First-principles data

According to a collision-limit estimate on r2SCAN-D4//PBE0-D3(BJ), the gas-phase reaction TeMeF → TeMe + F (remark: not checked against measurements; spin-orbit coupling is treated only roughly) has a log10 of an upper bound on the high-pressure rate constant in s⁻¹ (200 °C) of -22.1, a log10 of an upper bound on the high-pressure rate constant in s⁻¹ (300 °C) of -15.4 and a log10 of an upper bound on the high-pressure rate constant in s⁻¹ (400 °C) of -10.7. At the B2GP-PLYP-D3(BJ)//ωB97X-D3(BJ) level, gaseous PH2(SMe) (name: (methanethiolato)phosphine) (remark: not checked against measurements; the ion is at best metastable) shows an adiabatic electron affinity of -0.20 eV and an anion vertical detachment energy of 1.14 eV. At the ωB97M-V//ωB97X-D3(BJ) level, gaseous Rh(NH2)(OAc)2 (name: bis(acetato)(amido)rhodium) shows a Rh 4d share of the extra electron's orbital in the rearranged anion of 80 %, a Rh 5s share of the extra electron's orbital in the rearranged anion of 10 %, a O 2p share of the extra electron's orbital in the rearranged anion of 5 % and a root-mean-square radius of the extra electron's orbital in the rearranged anion of 1.3 Å. At the r2SCAN+rVV10 level, an adatom of Pt on free-standing monolayer h-BN (remark: such values missed their lab check) shows a transition level above valence band (+1/0) of -0.39 eV, a transition level relative to the vacuum level (+1/0) of -6.44 eV, a transition level above valence band (0/-1) of 3.42 eV and a transition level relative to the vacuum level (0/-1) of -2.62 eV. According to r2SCAN meta-GGA, an O atom (bonded to 3 Ga; 2.78 Å from the defect) at interstitial H (charge +1; as a hydroxyl; nearest metals Ga at 2.3 Å, In at 2.5 Å, Ga at 2.7 Å, Ga at 2.8 Å and In at 3.1 Å) in amorphous ternary oxide containing indium and gallium in a mole ratio of 1 to 2 (remark: not checked against measurements; a learned potential made the glass; without the cell's charged background, about 0.2 eV higher per unit of positive charge; with the core hole its sign may differ) has an initial-state O 1s binding-energy shift (relative to its element's mean in the defect-free film) of 0.61 eV and an initial-state O 1s binding-energy shift (relative to the same atom without the defect) of 0.00 eV. At the ωB97M-V//ωB97X-D3(BJ) level, electron-attachment-induced H2O loss from gas-phase GeF4(OH2) giving GeF4⁻ (remark: not checked against measurements) shows a thermochemical threshold energy at 0 K of -1.19 eV. At the r2SCAN with half a core hole level, an O atom (neighbours Ga at 1.83 Å (which has 5 O), Zn at 1.95 Å (4 O), In at 2.06 Å (6 O)) in amorphous In-Ga-Zn-O (In:Ga:Zn = 1:1:4) (defect-free, melt-quenched sample 3, broadened by 1 eV, energy scale aligned to the experimental peak of ZnO) (remark: such values missed their lab check; a learned potential made the glass) shows an onset of the O K-edge absorption (where the cross-section reaches 0.25 Mb) of 532.09 eV, a centroid of the O K-edge absorption (over 528 to 548 eV) of 539.24 eV, a peak energy of the O K-edge absorption (1st of 3 peaks) of 534.1 eV, a peak energy of the O K-edge absorption (2nd of 3 peaks) of 540.6 eV and a peak energy of the O K-edge absorption (3rd of 3 peaks) of 545.1 eV. At the detailed balance with unit sticking on rev-vdW-DF2 level, adsorbed Al(acac)(CH3)2 on nickel (111) (acac: acetylacetonate) (remark: this method missed its lab check on binding energies; some starts fell apart, so it may be short-lived) shows a log10 of the desorption rate constant in s⁻¹ (200 °C) of 6.0, a log10 of the desorption rate constant in s⁻¹ (300 °C) of 8.5 and a log10 of the desorption rate constant in s⁻¹ (400 °C) of 10.2. According to HSE06 on r2SCAN geometries, the intrinsic stacking fault (ISF) on (111) in BAs (boron arsenide) [No. 216] (2% biaxial compressive strain in the plane, periodic repeat of 47 Å) (remark: not checked against measurements; a shift away from the gap comes only from the repetition) has a calculated band gap narrowing of 0.002 eV, a valence band edge relative to the perfect crystal's of 0.045 eV and a conduction band edge relative to the perfect crystal's of 0.043 eV. According to PBE0-D3(BJ)//ωB97X-D3(BJ), the gas-phase dissociation SbCl2(NMe2) → SbCl2 + NMe2 (remark: not checked against measurements) has a bond dissociation energy at 0 K of 2.29 eV. According to HSE06 hybrid DFT, C_N in 2H-aluminum nitride (charge 0, spin 1/2, about Cs symmetry, nucleus: Al with 3 N at 1.87 to 1.92 Å and 1 C at 1.95 Å, 1.95 Å from the atom with the most spin, mean of 2 alike) has a quadrupole coupling eQVzz/h of ²⁷Al of 4.06 MHz, a field-gradient asymmetry η of 0.30, a net spin on the atom (in its Voronoi cell) of 0.021 electrons, a net p spin on the atom (in its PAW sphere) of 0.007 electrons and a net d spin on the atom (in its PAW sphere) of 0.007 electrons. According to PBE0-D3(BJ)//ωB97X-D3(BJ), the gas-phase dissociation SnCl2(NH2)2 → SnCl2(NH2) + NH2 (remark: not checked against measurements) has a bond dissociation energy at 0 K of 2.89 eV. At the RPBE ΔSCF on r2SCAN+rVV10 geometries level, a C atom (in C8H10ORu; bonded to 2 H, C and Ru) of reacted RuCpEt(CO)2 (split into C8H10ORu (on Ru) and CO (on Ru)) on bare Ru(0001) (coverage 0.99 per nm²) (remark: its lab check passed, but had no case like this; other products may be lower) shows a core-level C 1s binding energy (from the Fermi level, calibrated to one measured line) of 283.37 eV. According to LAK on r2SCAN geometries, a Zn atom (bonded to 3 O at 1.87 to 1.91 Å) in amorphous InGaZnO4 (defect-free, quenched sample 4) (remark: such values missed their lab check; a learned potential made the glass) has a quadrupole coupling C_Q of ⁶⁷Zn of 54.4 MHz. At the HSE06 hybrid DFT level, interstitial O in amorphous In-Ga oxide (In:Ga = 2:1) (at a site where it rests at charge 0 as a peroxide ion, with O bonded to Ga at 2.03 Å, In at 2.17 Å, In at 2.58 Å, and O bonded to Ga at 2.13 Å, In at 2.23 Å) (remark: a learned potential made the glass; not checked against measurements, and a related check on crystals missed; a single hole may be bound too weakly; one site in one model) shows a transition level below conduction band (0/-1) of -0.28 eV, a transition level below conduction band (-1/-2) of 1.19 eV, a transition level above valence band (0/-1) of 2.72 eV and a transition level above valence band (-1/-2) of 1.25 eV. According to r2SCAN meta-GGA, CoSi2 (cobalt disilicide) [No. 225] (CaF2 prototype, tensile axis ∥ [100], constant hydrostatic P = 8 GPa, other σij relaxed, σ = ε = 0 under pressure alone) (remark: run without spin, though a magnetic state lies lower at the highest stress; past the first instability in r2SCAN) has a transverse strain (along [010], at 60% tensile strain) of -10.9 %, a transverse strain (along [010], at 62.5% tensile strain) of -11.1 %, a transverse strain (along [010], at 65% tensile strain) of -11.2 %, a transverse strain (along [010], at 67.5% tensile strain) of -11.4 % and a transverse strain (along [010], at 70% tensile strain) of -11.4 %. According to transition-state theory on rev-vdW-DF2//r2SCAN+rVV10, the reaction CoCp2 → C10H9Co* + H* (by C-H scission; CoCp2 = bis(cyclopentadienyl)cobalt) at a full inhibitor layer of aniline (bound by aniline → C6H6N* + ½ H2; 2.0 per nm²) on bare Co(0001) surface (surface cell area 1.47 nm², p = 10 Pa) (remark: not checked against measurements; an unconfirmed saddle; its electronic state is in doubt; the inhibitors move aside, over an unknown barrier; with estimated vibrations) has a Arrhenius activation energy of the reaction from the adsorbed state (250 °C) of 0.82 eV, a log10 of the rate constant of the reaction from the adsorbed state in s⁻¹ (250 °C) of 3.3 and a log10 of the reverse rate constant in s⁻¹ (250 °C) of 2.0. At the dielectric-dependent range-separated hybrid r2SCAN level, Mo-site Ge in free-standing 2H-MoTe2 single layer (remark: a charge is only barely stable) shows a highest stable charge of 1 e and a lowest stable charge of -2 e. At the HSE06 hybrid DFT level, Ru_Hf in monoclinic hafnium oxide [No. 14] (net magnetization 1 μB (q = -1), 0 μB (q = -2)) (remark: such values missed their lab check) shows a relaxation energy (charge -1, from the geometry of charge -2) of 0.96 eV, a Huang Rhys factor (charge -1, from the geometry of charge -2) of 21, an effective phonon energy (charge -1, along the -1/-2 configuration coordinate) of 37 meV, a relaxation energy (charge -2, from the geometry of charge -1) of 0.91 eV, a Huang Rhys factor (charge -2, from the geometry of charge -1) of 21 and an effective phonon energy (charge -2, along the -1/-2 configuration coordinate) of 35 meV. According to CCSD(T)//PBE0-D3(BJ), the gas-phase reaction HfI(OMe)3 → HfI(OMe)2 + OMe (remark: not checked against measurements) has a bond dissociation enthalpy at 298 K of 508.7 kJ/mol. At the r2SCAN+rVV10 level, one H2O molecule in Ta2O5 with an amorphous structure (energetically preferred site in one glass model, centered 2.08 Å from the nearest atom of the unperturbed network, closest approach H–O at 1.52 Å, guest at rest) (remark: a learned potential made the glass; for the intact gas, which may also react with the glass) shows a Bader charge of the molecule of 0.05 e, a longest bond length in the molecule of 1.023 Å, a largest displacement of an atom of the glass of 0.58 Å and a strain energy of the glass of 0.89 eV. According to r2SCAN-D4//ωB97X-D3(BJ), the F-loss channel forming TiF3(CO)⁻ in DEA to gaseous TiF4(CO) (remark: not checked against measurements) has a thermochemical threshold energy at 0 K of 3.49 eV. At the r2SCAN+rVV10 level, In-doped monoclinic HfO2 (P21/c) with In on 6.25% of cation sites and charge-compensating vacancies on 1.56% of O sites (Hf30In2O63 SQS supercell, one configuration, matched to the polar phase's (111) plane at +2% biaxial strain, own lowest-energy orientation) shows a volume per cation site of 33.33 Å³ and a mean in-plane stress (positive if tensile) of -2.6 GPa. According to r2SCAN meta-GGA, Rh self-diffusion along the coincidence interface of Rh(111) with Si-terminated 3C-SiC(111) (domain-matched at 4:3 surface unit cells, 30° twist, SiC carrying strains of 0.7% and 0.7%) (remark: this method missed its lab check; an idealized interface; metastable, as the host can rebuild around the defect; may depend on the cell's width) has a migration barrier of the Rh self-interstitial (along [-101]) of 1.60 eV and a migration barrier of the Rh self-interstitial (along [1-21]) of 1.60 eV. According to r2SCAN+rVV10, rock salt-type GaN:Li,Nb (12.5% Li, 12.5% Nb, relative to all cations) (zero stress, one Ga36Li6Nb6N48 special quasirandom structure (SQS)) has a mean Bader charge of Ga of 1.74 e, a mean Bader charge of Nb of 2.46 e, a mean Bader charge of Li of 0.89 e and a mean Bader charge of N of -1.72 e. According to PBEsol with a finer k-mesh on r2SCAN+rVV10 geometries, a tetragonal KNbO3(001) film (space group P4mm) between two short-circuited SrO-terminated SrMoO3(001) electrodes (17 cation-containing layers, NbO2 facing the electrodes, cubic SrMoO3 perovskite strained into registry with the film, atomically abrupt, monodomain) (remark: the same calculation in r2SCAN+rVV10 missed its lab check; sensitive to the k-mesh; carriers spilled into the film in r2SCAN+rVV10, so barriers and fields reflect a pinned band edge, not the interface; rough, as the potential in the film isn't linear; includes any change in the interface's bonding) has a change in the electron barrier on polarization switching (pointing away from the electrode minus toward it) of 0.06 eV. At the r2SCAN meta-GGA level, an In atom (bonded to 6 O; 3.61 Å from the defect) at interstitial H (charge -1; as a hydroxyl; nearest metals In at 2.5 Å, Zn at 2.7 Å, In at 2.7 Å, In at 2.8 Å and Zn at 3.1 Å) in amorphous In-Ga-Zn-O (In:Ga:Zn = 3:1:1) (remark: not checked against measurements; a learned potential made the glass; it may ionize in a larger cell; metals trap two of the electrons, and in HSE06 such forms are almost never as stable as charge +1; without the cell's charged background, about 0.2 eV higher per unit of positive charge; with the core hole its sign may differ) shows an initial-state In 1s binding-energy shift (relative to its element's mean in the defect-free film) of -0.10 eV and an initial-state In 1s binding-energy shift (relative to the same atom without the defect) of -0.19 eV. At the scalar-relativistic Hartree-Fock level, a pair of neutral Ne and Ta atoms in vacuum (collision: head-on, energy: CM frame, electronic state: lowest found) (remark: not checked against measurements) shows a distance of closest approach (at 1000 eV) of 0.510 Å and a distance of closest approach (at 3000 eV) of 0.3489 Å. According to HSE06 hybrid DFT, O interstitial near the amorphous Al2O3/amorphous InGa3Zn2O8 interface (6.4 Å into the amorphous InGa3Zn2O8 from interface 2, bonded to 1 O at charge +2, bonded to 1 Ga + 2 In + 1 Zn at charge -2) (remark: one site in one model; the glass itself may hold the carrier; this method missed its lab check) has a transition level above valence band of amorphous InGa3Zn2O8 (+2/+1) of 0.94 eV, a transition level below conduction band of amorphous InGa3Zn2O8 (+2/+1) of 1.92 eV, a transition level above valence band of amorphous Al2O3 (+2/+1) of 0.53 eV and a transition level below conduction band of amorphous Al2O3 (+2/+1) of 4.91 eV. At the r2SCAN meta-GGA level, AlAgLi2 [No. 216] (remark: not checked against measurements) shows a share of the projected density of states at the Fermi level (Al p orbitals) of 67 %. According to HSE06 hybrid DFT, polar orthorhombic (Pca21) Hf0.5Zr0.5O2 with B on 6.25% of the cation sites and compensating vacancies on 1.56% of the O sites (stress-free, one quasi-random Hf15Zr15B2O63 cell) has a mean static permittivity (at fixed strain) of 22.7, a static permittivity along the long axis a (at fixed strain) of 18.7, a static permittivity along b (at fixed strain) of 23.6 and a static permittivity along the polar axis c (at fixed strain) of 25.9. According to ωB97M-V//r2SCAN+rVV10, hexafluoroacetylacetone (enol) adsorbed on bare rutile SnO2(110) (coverage 0.78 per nm², reacted: split into C5HO2F6 (on Sn) and H (on O), 1 O-H bond opened) (remark: not checked against measurements; depends on the slab's thickness; other products may be lower) has a reactive adsorption energy from the gas (negative if exothermic) of -3.42 eV.